Calculated properties

formula  space group  system  functional  result
C1 Co3 Ni3  P-3m1  double counting: fixed, bands: pbesol, kelvin: 600  PBEsol+DMFT at 600 K with a fixed double counting, paramagnetic  DMFT mass renormalization 2.18; Sommerfeld coefficient γ per formula unit from DMFT 95.4 mJ/(mol K²); largest long-time local moment (z component, paramagnetic DMFT) 0.92 μB; largest unscreened (instantaneous) local moment along one axis within DMFT 1.65 μB
B6 Li1 Na5 O12  C2  compare: mixture  PBEsol  volume calculated with the PBEsol functional 8.30 Å³ per atom; formation energy calculated with the PBEsol functional -2.271 eV atom⁻¹
Ca1 Hf2 Mn1 Se6  C2/m  -  r2SCAN  largest atomic magnetic moment 4.39 μB; Js 0.00 T; energetic preference for ferromagnetism over the lowest-lying alternative ordering -1 meV per magnetic atom
Mo1 O7 Rh1 Ta1  P2_12_12  -  r2SCAN+rVV10  volume 11.2 Å³ per atom
Fe2W2O9  Cmc21  -  r2SCAN+U  volume 14.3 Å³ per atom
C4 I5 K2 Pt2 Rb7  C2/m  -  r2SCAN+rVV10  calculated Eg 1.23 eV
Mg2AuF6  P42/mnm  -  r2SCAN  enthalpy of formation -2.79 eV atom⁻¹
mercuric selenide  P-3m1  start: HSE06  G₀W₀@HSE06 with spin-orbit coupling  class margin from G₀W₀ quasiparticle energies 0.20 eV; signed inversion gap at the G0W0 level (negative when bands are inverted) 0.20 eV; persistent inversion energy in the single-shot GW approximation 0.20 eV
O1 Sc1 Zn1  P-3  -  r2SCAN  enthalpy of formation -2.23 eV atom⁻¹
Ca1 Co1 Ru1 Si2 Sm1  P4/nmm  -  r2SCAN  bulk modulus B0 83 GPa
FeI3  Fd-3m  -  r2SCAN+U+rVV10  volume 47.2 Å³ per atom
Co1 Ir3 U2  P6_3/mmc  -  r2SCAN  volume 17.2 Å³ per atom